First-principles data

La$_{3}$W$_{2}$N$_{6}$ (I4/mmm), neutral boron interstitial defect, 33-atom supercell
functional: DFT (r2SCAN)
largest shift of a host atom: 1.528 Å

Ga$_{2}$SnI$_{6}$ (R3), atomically thin sheet, layer count 1
functional: DFT (LDA)
mean electron mass: 0.51 m_e

delta′-dititanium nitride, substitutional zirconium on the titanium site, 1 of 20 replaced
functional: DFT (r2SCAN)
lattice constant a: 4.151 Å
lattice constant c: 8.896 Å
mean distance from the doped site to its 3 nearest neighbours: 2.192 Å
change in volume per atom: 1.579 %

GaAlBi$_{2}$ (R3m), neutral vacancy on the gallium sublattice, supercell size: 28 atoms, reference: pure elements
functional: PET-MAD-S 1.6 (machine-learned potential)
defect formation energy: 1.5 eV

Ba$_{2}$HoNbO$_{6}$ (barium holmium niobate) (Fm$\bar{3}$m), (110)-oriented surface, slab thickness = 5.9 Å
functional: DFT-PBEsol
surface energy: 1.2 J/m2

Sb2Se2Te (R3m), P substituting for Se (6-fold site), 1 in 14
functional: HSE06+D3(BJ)
remark: doubtful: it includes the strain energy of another functional's geometry
substitution energy: 1.3 eV

Na$_{2}$AgAuTe$_{2}$ (P$\bar{6}$m2)
functional: MACE-MPA-0 (machine-learned potential)
energy of formation: -0.5 eV/atom

Pd2Ni, (001) film, about 12 Å thick ({110} on the underlying cubic axes)
functional: mBEEF
density of states within about 0.2 eV of the Fermi level: 0.765 states/eV per atom
spin polarisation near the Fermi level: -54.72 %
largest spin moment on one atom: 1.248 μB

ZrWSi (Pnma)
functional: DFT-PBEsol
volume: 17 Å³/atom

Hf$_{3}$Zr$_{6}$N (Cmc2$_{1}$), (110)-oriented surface, slab thickness = 8.3 Å
functional: hybrid DFT (HSE06)
density of states within about 0.2 eV of the Fermi level: 0.679 states/eV per atom

skutterudite BaPt$_{4}$Ge$_{12}$, substitutional aluminum on the germanium site, 8.33% Al doping
functional: hybrid DFT (HSE06)
density of states within about 0.4 eV of the Fermi level: 0.374 states/eV per atom

InAl4PAs4 (Cm), Se substituting for P, 1 in 5
functional: DFT (r2SCAN)
substitution energy: 0.8 eV